When an O atom (bonded to 3 In and 1 Zn; 2.76 Å from the defect) at interstitial H (charge -1; as H on metal; nearest metals Zn at 1.6 Å, In at 1.9 Å, Zn at 2.9 Å, In at 3.1 Å and Ga at 3.2 Å) in amorphous InGaZnO4 (cooled at 270 K/ps) is calculated with LAK on r²SCAN geometries (remark: such values missed their lab check; a learned potential made the glass; usually not the lowest form at this charge), the quadrupole coupling C_Q of ¹⁷O is 1.06 MHz.